{"compound": "ordered NbSe1.75S0.25", "space_group": "R3m, no. 160", "method": "HSE06+D3(BJ)", "remark": "doubtful: the cell and its end members may not have kept one structure", "ΔE_mix vs. R3m NbSe2 and R3m NbS2 [meV/atom]": -8.611}
{"compound": "ordered NbSe0.5S1.5", "space_group": "Cm, no. 8", "method": "rVV10", "remark": "doubtful: the cell and its end members may not have kept one structure", "ΔE_mix vs. R3m NbSe2 and R3m NbS2 [meV/atom]": -1.827}
{"compound": "NbSeS", "space_group": "Pm, no. 6", "method": "LDA", "remark": "doubtful: it includes the strain energy of another functional's geometry", "ΔE_mix vs. R3m NbSe2 and R3m NbS2 [meV/atom]": -0.750}